Ca2FeO3 (space group Immm) / r2SCAN+rVV10 (remark: not the ground state; doubtful) / reciprocal of the direction-averaged inverse hole effective mass: 5.508 m₀
Ga2In5P7 (space group Imm2) / PBEsol / reciprocal of the direction-averaged inverse hole effective mass: 0.159 m₀ / arithmetic mean of the Voigt and Reuss shear moduli: 36.55 GPa / modulus of elasticity (Hill average): 93.49 GPa / highest Γ-point phonon frequency of the simulation cell: 356.2 cm^-1 / ν_VRH: 0.279 / Vickers hardness HV from an empirical formula: 5.519 GPa
Rb2NaAsBr2Cl4 (space group I4/mmm) / r²SCAN (remark: doubtful) / reciprocal of the direction-averaged inverse hole effective mass: 2.401 m₀
CaMgSe2 (space group R3m) / TASK / reciprocal of the direction-averaged inverse hole effective mass: 0.541 m₀
Cs2PuBr5Cl (space group Cm) / PBEsol (remark: doubtful: the gap is so narrow that the bands may be inverted) / reciprocal of the direction-averaged inverse hole effective mass: 3.631 m₀
InGaBAs3 (space group Cm) / r2SCAN+rVV10 / reciprocal of the direction-averaged inverse hole effective mass: 0.105 m₀
Mg2AlIn3O8 (space group R-3m) / r2SCAN+D3(BJ) / reciprocal of the direction-averaged inverse hole effective mass: 1.349 m₀
Zn2SnSe4 (space group I-4) / rVV10 / reciprocal of the direction-averaged inverse hole effective mass: 0.178 m₀
GaAlTe3 (space group Cmc2_1) / LDA / reciprocal of the direction-averaged inverse hole effective mass: 0.461 m₀
ZnGa2SeSTe2 (space group P1) / r²SCAN / reciprocal of the direction-averaged inverse hole effective mass: 0.329 m₀ / highest Γ-point phonon frequency of the simulation cell: 318.9 cm^-1 / energy relative to the composition-weighted average of ZnGa2S2Te2 and ZnGa2Se2Te2 in their P1 forms: 1.106 meV/atom
Rb3SbSe4 (space group I-43m) / PBEsol / reciprocal of the direction-averaged inverse hole effective mass: 1.506 m₀ / elastic tensor component C11: 29.46 GPa / elastic tensor component C12: 5.09 GPa / elastic tensor component C44: -1.53 GPa
MgGa2Se2Te2 (space group C2) / LDA / reciprocal of the direction-averaged inverse hole effective mass: 0.238 m₀